r²SCAN predicts that the Zr_Al-Y_Al complex in wurtzite aluminium nitride (in the q = +1 charge state) (remark: such values missed their lab check, which had only other elements) has an initial-state Al 2p core-level binding energy shift relative to the pristine crystal for an atom 3.8 Å from the defect center of 0.78 eV, a ΔE_B(Al 2p) relative to the perfect crystal (initial state, mean of 2 atoms 4.1 Å from the defect centre) of 0.42 eV, a ΔE_B(Al 2p) relative to the perfect crystal (initial state, mean of 2 atoms 4.4 Å from the defect centre) of 0.56 eV, an initial-state Al 2p core-level binding energy shift relative to the pristine crystal for an atom 4.6 Å from the defect center of 0.29 eV and an initial-state Al 2p core-level binding energy shift relative to the pristine crystal for an atom 6.1 Å from the defect center of 0.70 eV.